First-principles data

| Crystal | Case | Theory | Remark | Length of the reacting Si–Br bond in the transition-state structure [Å] | Length of the reacting Mo–O bond in the transition-state structure [Å] | Length of the reacting Si–O bond in the transition-state structure [Å] | Length of the reacting Mo–Br bond in the transition-state structure [Å] |
|---|---|---|---|---|---|---|---|
| a-Al<sub>2</sub>O<sub>3</sub> with an OH site density of 7.2 sites/nm² | reaction O-[C3H9Si]* + MoO2Br2 → O-MoO2Br* + [C3H9Si]Br at a full inhibitor layer of (dimethylamino)trimethylsilane (bound by SiMe3(NMe2) + H* → SiC3H9* + C2H7N; 2.7 per nm²), less one molecule per cell,, in-plane cell area 1.11 nm² | r2SCAN+rVV10 | one patch of a glass that a learned potential made; the slab has a lower form | 2.62 | 1.90 | 2.12 | 2.77 |